DFT results

| Formula | Symmetry | System | Theory | Remark | Computed energy band gap [eV] | observed |
|---|---|---|---|---|---|---|
| ethenetetracarbonitrile | P2_1/c, #14 | at 8 GPa | HSE06+D3 | - | 2.46 | - |
| Al1 Au1 S2 | I-42d, #122 | - | HSE06 | - | 1.93 | - |
| Cu1 Pt2 Zn1 | I4/mmm, #139 | - | HSE06 | - | 0.00 | - |
| InYAl2N4 | P3m1 | +3% biaxial strain in the (0001) plane | GW (G0W0@PBEsol) | - | 2.20 | - |
| chalcopyrite AgGaS2 | I-42d | +0.8% biaxial strain in the (100) plane | HSE06 | - | 2.25 | unstrained AgGaS2 (chalcopyrite, I-42d): band gap = 2.76 eV |
| C7H5IO2 | P21 | at 3 GPa | HSE06+D3(BJ) | - | 2.69 | - |
| rhenium(VI) chloride | P-31m, #162 | -2% biaxial strain in the (0001) plane | LDA | - | 0.00 | - |
| Pt1 S4 Sn1 | P3m1, #156 | - | LDA | - | 0.59 | - |
| Al2 Se5 | C2/m, #12 | - | TASK | - | 1.97 | - |
| Mo2 Te6 W1 | P-6m2, #187 | - | vdW-DF3-opt1 | - | 0.71 | - |
| Br4 C6 O6 Ru2 | C2/m, #12 | at 2 GPa | r²SCAN+D3(BJ) | - | 2.54 | - |
| C14H24Sn2 | C2/m, #12 | - | rVV10 | - | 4.31 | - |
| Co7 Pd2 | P-62m, #189 | - | MGGAC | - | 0.00 | - |
| Al2 As3 Ga2 N1 | P-4m2, #115 | +2.25% biaxial strain in the (001) plane, other dimensions held | PBEsol | - | 0.36 | - |
| HfZrTi2S4Se4 | C2/m | at 2 GPa | GFN1-xTB (tight binding) | doubtful: it relaxed to a cell whose proportions differ from the given one's by over 8% | 0.00 | - |
| Pb2 S3 Sn1 | Pmmn, #59 | - | HSE06 | - | 0.98 | - |
| methane | I-43m, #217 | at 1 GPa | TPSSh | - | 9.58 | - |
| C6H4N2O4 | P2_1/c, #14 | at 4.5 GPa | SCAN+rVV10 | - | 2.23 | - |
| Hg2 Mg2 S7 Zn3 | Cm, #8 | - | evGW@r²SCAN | - | 2.91 | - |
| Al1 As2 Ga3 P2 | Fmm2, #42 | +1.5% biaxial strain in the (100) plane, other dimensions held | PBEsol+D3(BJ) | - | 1.06 | - |
| Bi2 Hg1 Sn1 | Fm-3m, #225 | - | HISS | - | 0.00 | - |
| Ag1 Au1 In4 Pd6 | P3m1, #156 | on the lattice of AuAgCu6In4 | r2SCAN | - | 0.00 | - |
| As3 Sb1 Se6 | P2_1/m, #11 | -1.6% uniaxial strain along [100] | LDA | - | 0.40 | - |
| Co4 Lu1 Nb1 | F-43m, #216 | - | PBEsol | - | 0.00 | - |
| CrV2MoN4 | P-3m1 | +2% biaxial strain in the (0001) plane | TPSS | - | 0.00 | - |
| SiSSe | P21/c | +1% uniaxial strain along [001] | LC-ωPBE | - | 8.90 | - |
| Ge2 Mo1 Ta1 Ti2 | Pmc2_1, #26 | on the lattice of Hf2TaMoGe2 | r2SCAN | - | 0.00 | - |
| Pb4 Se3 Te1 | - | freestanding sheet | HSE06 | - | 1.60 | - |
| Li1 O6 Ti3 | Cm, #8 | - | MS-B86bl | - | 0.00 | - |
| B1 Pt6 Ti2 | Fm-3m, #225 | - | GAM | - | 0.00 | - |
| Ga3Al3P4N2 | P3m1 | -3.6% biaxial strain in the (11-20) plane, other dimensions held | r2SCAN | - | 0.37 | - |
| Sr2Ni2SnSi3 | Cm | -0.75% uniaxial strain along [100] | HISS | - | 0.00 | - |